First-principles data

Li3BiTe (I4/mmm); r²SCAN+rVV10; density 5.00 g/cm³; energy above competing phases 71 meV/atom; cohesive energy 2.79 eV/atom; states at Fermi level 0.15 per eV per atom
RbRu(CN)$_{3}$ (Fm-3m, No. 225); r²SCAN+rVV10; net moment 0.00 μB per atom
(0001) Na$_{5}$C$_{4}$S$_{2}$ surface (P-3m1, No. 164), alt. termination; DFT-r2SCAN; surface energy 0.25 J/m²
Mg3TiWN5 (Cm); DFT-r2SCAN; bulk modulus 176 GPa